Calculated properties

Q: What does r2SCAN+rVV10 give for a ferroelectric Pca2_1 Hf0.5Zr0.5O2(111) film sandwiched between Ru(0001) electrodes under short-circuit conditions (6 cation planes thick, ordered alloy, hcp Ru strained to fit the film, abrupt single-domain model, polarization counted from cubic fluorite, with Sn in place of all the outermost cations at its top interface, polarized away from the top interface, at the interface that the polarization points away from) (remark: not checked against measurements; the film became distorted at an interface; the film reconstructed here)?
A: The distance between the film's outermost cation plane and the first electrode plane is 2.86 Å, the first-layer buckling of the electrode is 0.21 Å, the Q_Bader/A of the electrode's nearer half is 3.36 e/nm², the mean Bader charge q_Bader of the film's outermost O is -1.16 e and the maximum protrusion of film oxygen beyond the film's outermost cations is 1.69 Å.

Task: estimate the r2SCAN+rVV10 result for a ferroelectric Pca2_1 HfO2(111) film sandwiched between Ru(0001) electrodes under short-circuit conditions (6 cation planes thick, hcp Ru strained to fit the film, abrupt single-domain model, polarization counted from cubic fluorite, with 1/2 N added for each outermost cation at its top interface, polarized away from the top interface, at the interface that the polarization points toward) (remark: not checked against measurements).
Answer: distance between the film's outermost cation plane and the first electrode plane 2.81 Å, first-layer buckling of the electrode 0.17 Å, Q_Bader/A of the electrode's nearer half -0.68 e/nm², mean Bader charge q_Bader of the film's outermost O -1.27 e and maximum protrusion of film oxygen beyond the film's outermost cations 0.80 Å

Task: estimate the r2SCAN+rVV10 result for an MFM capacitor at 0 V (ferroelectric: tetragonal P4mm PbZr0.5Ti0.5O3 (001), both electrodes: Au (001)) (16 cation planes thick, ending in (Zr,Ti)O2 below and PbO above, ordered alloy, fcc Au strained to fit the film, abrupt single-domain model, polarized toward the top interface, at the interface that the polarization points away from) (remark: not checked against measurements).
Answer: distance between the film's outermost cation plane and the first electrode plane 2.54 Å, first-layer buckling of the electrode 0.03 Å, Q_Bader/A of the electrode's nearer half 1.51 e/nm², mean Bader charge q_Bader of the film's outermost O -1.18 e and maximum protrusion of film oxygen beyond the film's outermost cations 0.33 Å

Task: estimate the r2SCAN+rVV10 result for a shorted capacitor of polar (Pca21) Hf0.5Zr0.5O2 (001) between Mo(110) electrodes (8 cation planes thick, ordered alloy, bcc Mo strained to fit the film, abrupt single-domain model, polarization counted from cubic fluorite, with Sc in place of all the outermost cations and 1/2 O removed for each outermost cation at its top interface, polarized away from the top interface, at the interface that the polarization points away from) (remark: not checked against measurements).
Answer: distance between the film's outermost cation plane and the first electrode plane 3.03 Å, first-layer buckling of the electrode 0.23 Å, Q_Bader/A of the electrode's nearer half 1.41 e/nm², mean Bader charge q_Bader of the film's outermost O -1.21 e and maximum protrusion of film oxygen beyond the film's outermost cations 1.84 Å

Q: What does r2SCAN+rVV10 give for a shorted capacitor of tetragonal (P4mm) BaTiO3 (001) between Pt(001) electrodes (17 cation planes thick, ending in BaO, fcc Pt strained to fit the film, abrupt single-domain model, with Pb in place of all the outermost cations at its top interface, polarized away from the top interface, at the interface that the polarization points toward) (remark: not checked against measurements)?
A: The distance between the film's outermost cation plane and the first electrode plane is 3.13 Å, the first-layer buckling of the electrode is 0.05 Å, the Q_Bader/A of the electrode's nearer half is -1.69 e/nm², the mean Bader charge q_Bader of the film's outermost O is -1.23 e and the maximum protrusion of film oxygen beyond the film's outermost cations is -0.17 Å.

Q: What does r2SCAN+rVV10 give for a short-circuited SrRuO3/PbTiO3/SrRuO3 (001) capacitor with a tetragonal P4mm film and RuO2-terminated electrodes (17 cation planes thick, ending in PbO, cubic perovskite SrRuO3 strained to fit the film, abrupt single-domain model, with Ca in place of all the outermost cations at its top interface, polarized toward the top interface, at the interface that the polarization points toward) (remark: not checked against measurements)?
A: The distance between the film's outermost cation plane and the first electrode plane is 1.58 Å, the first-layer buckling of the electrode is 0.14 Å, the Q_Bader/A of the electrode's nearer half is -3.28 e/nm², the mean Bader charge q_Bader of the film's outermost O is -1.19 e and the maximum protrusion of film oxygen beyond the film's outermost cations is -0.36 Å.

Task: estimate the r2SCAN+rVV10 result for a tetragonal-phase (P4mm) PbTiO3 (001) capacitor with a SrO-ended SrRuO3(001) lower electrode and a SrO-ended SrMoO3(001) upper electrode, shorted (17 cation planes thick, ending in TiO2, cubic perovskite SrRuO3 and cubic perovskite SrMoO3 strained to fit the film, abrupt single-domain model, polarized away from the top interface, reached by spontaneous reversal from the opposite polarity, at the interface that the polarization points toward) (remark: not checked against measurements; the film reconstructed here).
Answer: distance between the film's outermost cation plane and the first electrode plane 1.94 Å, first-layer buckling of the electrode 0.27 Å, Q_Bader/A of the electrode's nearer half -0.29 e/nm², mean Bader charge q_Bader of the film's outermost O -1.29 e and maximum protrusion of film oxygen beyond the film's outermost cations -0.19 Å